Crystal, System, Theory, Remark, "Energy of the initial state relative to the neutral dangling bond alone, H2 in the gas and a hole at the valence edge of 4H-SiC [eV]", "Energy of the transition state relative to the neutral dangling bond alone, H2 in the gas and a hole at the valence edge of 4H-SiC [eV]", "Energy of the final state relative to the neutral dangling bond alone, H2 in the gas and a hole at the valence edge of 4H-SiC [eV]"
near-interface Si dangling bond with two C and one N back-bonds at nitrided SiO₂ on 4H-SiC(112̄0), "0.6 Å into the 4H-SiC from interface 1, total charge +1, reaction: Si-H + H on an anion → bare Si + H2", hybrid DFT (HSE06), one path at one site in one model; this method missed its lab check, -3.27, -1.15, -1.55